Computed values

When CrO$_6$Ra$_2$W (space group P$\bar{6}$m2) is calculated with r2SCAN+U+rVV10, the density is 9.23 g/cm³ and the energy above competing phases is 15 meV/atom.
When Au$_4$Mg$_3$Zr (space group Im$\bar{3}$m) is calculated with DFT-r2SCAN, the density is 10.78 g/cm³, the energy above competing phases is 82 meV/atom, the cohesive energy is 3.61 eV/atom and the states at Fermi level is 0.56 per eV per atom.